DFT results

bare Cu(111), reaction C3H7O* → C3H7* + O* at a full inhibitor layer of isopropanol (bound by iPrOH → C3H7O* + ½ H2; 3.4 per nm²), 1.48 nm² cell | transition-state theory on optB88-vdW//r2SCAN+rVV10 (remark: r2SCAN+rVV10 missed its lab check on layers' densities and losses; with estimated vibrations) | log10 of the rate constant of the forward reaction in s⁻¹ (250 °C) -2.5
bare tungsten(110), reaction C3H9Si* → CH3* + C2H6Si* at a full inhibitor layer of chlorotrimethylsilane (bound by SiMe3Cl → SiC3H9* + Cl*; 2.0 per nm²), slab cell with a surface area of 1.48 nm² | RPBE//r2SCAN+rVV10 (remark: r2SCAN+rVV10 missed its lab check on layers' densities and losses; the products may lie far above their lowest places) | reaction energy (to the adsorbed products) 0.54 eV
bare ruthenium(0001), reaction HfCp(NMe2)3 → Hf(C5H5)(NMe2)2* + NMe2* (HfCp(NMe2)3 = (cyclopentadienyl)tris(dimethylamido)hafnium) at a full inhibitor layer of (dimethylamino)dimethyl(octyl)silane (bound by SiMe2(nOct)(NMe2) → SiC12H28N* + ½ H2; 1.9 per nm²), less one molecule per cell,, at a gas pressure of 10 Pa, in a 1.57 nm² simulation cell | transition-state theory on optB88-vdW//r2SCAN+rVV10 (remark: not checked against measurements; the inhibitors move aside, over an unknown barrier; the product can fall back, so it assumes a further step that takes 1 s; the reference layer relaxed to a lower form; with estimated vibrations) | log10 of the net rate per site in s⁻¹, ignoring competing reactions (150 °C) -20.8 | log10 of the net rate per site in s⁻¹, ignoring competing reactions (250 °C) -19.7 | log10 of the net rate per site in s⁻¹, ignoring competing reactions (350 °C) -19.8
bare cubic TaN(100), distorted, reaction EtOH → OEt* + H* (by O-H scission, on the surface's metal atoms; EtOH = ethanol), 1.54 nm² cell, gas at 10 Pa | transition-state theory on rev-vdW-DF2//r2SCAN+rVV10 (remark: this method missed its lab check on sticking probabilities; a structure isn't fully relaxed; its electronic state is in doubt; the ideal slab's distortion is peculiar to this cell) | log10 of the net rate per site in s⁻¹, ignoring competing reactions (150 °C) 4.6 | log10 of the net rate per site in s⁻¹, ignoring competing reactions (250 °C) 4.4 | log10 of the net rate per site in s⁻¹, ignoring competing reactions (350 °C) 4.0 | log10 of the net rate per site in s⁻¹, ignoring competing reactions (450 °C) 3.6